First-principles data

ordered Ta₀.₅Nb₀.₅Sb(010) slab (Imm2, no. 44), 7.4 Å thick film | PBE | electron work function 4.5 eV